First-principles data

compound & symmetry & system & functional & theoretical bandgap energy [eV] \\
\hline
CSi$_{3}$Sn$_{2}$ & Imm2 & +0.75% isotropic strain within the (100) plane & DFT (PBEsol) & 0.0 \\
In$_{2}$N$_{4}$ScY & P4mm & -1% [001] uniaxial strain & DFT (PBEsol) & 0.5 \\